DFT results

* GaAs (gallium monoarsenide), Cl_As, ground-state structure at each charge state q: DD-r2SCAN trace of the relaxation volume tensor for q = +2, E_F at the VBM 12.1 Å^3, relaxation volume (charge state +2, electron reservoir at the CBM) 48.6 Å^3, formation energy shift per percent of tensile biaxial (001) strain, q = +2, at E_F = E_V -65 meV/%, strain coefficient of the formation energy for uniaxial stress along [110], tension positive, charge state q = +2, E_F = VBM -32 meV/%
* α-cristobalite SiO2(101) with 4.9 single silanols per nm², reaction O-Sn(NMe2)3* + O3 → O-Sn(NMe2)2(NMeCH2-OOOH)* (oxidant's insertion; following O-H* + Sn(NMe2)4 → O-Sn(NMe2)3* + HNMe2; the grafted Sn is bonded to one O of the surface), 1.63 nm² cell: RPBE//r2SCAN+rVV10 (remark: not checked against measurements) energy of the product relative to the separated reactants -1.32 eV, ΔE_rxn from the separated reactants to the product, at the most favourable site found -1.59 eV